Q: What does vdW-DF-cx give for TaNb4Si3 [#15]?
A: The average DOS within approximately ±0.4 eV of the Fermi level is 0.557 states/eV per atom.

Task: estimate the r2SCAN+rVV10 result for neutral Zr on the Nb site in Zr4NbN4 [#87] (36-atom simulation cell).
Answer: average DOS within approximately ±0.4 eV of the Fermi level 0.341 states/eV per atom

Q: What does TASK give for a neutral N vacancy (site 2 of 2) in Ca3CrN3 [Cmcm] (28-atom cell)?
A: The average DOS within approximately ±0.4 eV of the Fermi level is 0.210 states/eV per atom, the degree of spin polarisation around E_F is 46.55 % and the total spin magnetic moment of the cell is 4.982 μB.

Task: estimate the rev-vdW-DF2 result for CaTi2O4 [#63].
Answer: average DOS within approximately ±0.4 eV of the Fermi level 0.416 states/eV per atom

Task: estimate the PBEsol result for CaMgSn6 [#123].
Answer: average DOS within approximately ±0.4 eV of the Fermi level 0.460 states/eV per atom

Task: estimate the r²SCAN result for a neutral vacancy on the Ti sublattice in TiTa2Mo3 [#123] (24-atom simulation cell).
Answer: average DOS within approximately ±0.4 eV of the Fermi level 1.032 states/eV per atom

Q: What does r²SCAN give for a neutral Ne interstitial in La4BiAs2 [P21/m] (28-atom cell)?
A: The average DOS within approximately ±0.4 eV of the Fermi level is 0.700 states/eV per atom.

Task: estimate the r2SCAN+D3(BJ)-ATM result for Hf2ZrN2 [#160].
Answer: average DOS within approximately ±0.4 eV of the Fermi level 0.569 states/eV per atom

Task: estimate the r2SCAN+SOC result for substitutional Mo on the As site in Cu3AsS4 [#215] (1/4 substitution).
Answer: average DOS within approximately ±0.4 eV of the Fermi level 0.296 states/eV per atom

Q: What does r²SCAN give for substitutional Ta on the Sc site in Sc2IrAl [#225] (1/16 substitution)?
A: The average DOS within approximately ±0.4 eV of the Fermi level is 0.404 states/eV per atom.

Task: estimate the r²SCAN result for substitutional Ga on the In site in InSnSb2 [#166] (1/7 substitution).
Answer: average DOS within approximately ±0.4 eV of the Fermi level 0.480 states/eV per atom

Q: What does TM give for substitutional Co in fcc Cu (3.7% Co doping)?
A: The average DOS within approximately ±0.4 eV of the Fermi level is 0.351 states/eV per atom, the degree of spin polarisation around E_F is -12.72 %, the total spin magnetic moment of the cell is 1.812 μB and the maximum spin magnetic moment on a single atom is 1.650 μB.